Compound; Space group; Case; Theory; Result
rhombohedral ordered Hg0.2Zn0.8S0.8Te0.2; R3m, #160; -; PET-MAD-S 1.6 (machine-learned potential); cell volume per atom 22.5 Å³/atom
monoclinic AgAlO8Te2; C2/m, #12; -; MACE-MPA-0 (machine-learned potential); ΔHf -1.29 eV/atom
CdZnS2; R3m; -0.8% uniaxial strain along [0001]; Stillinger-Weber (force field); cell volume per atom 22.1 Å³/atom
Hf2Ti2Al3; P6/mmm; -; HSE06; calculated E_gap 0.00 eV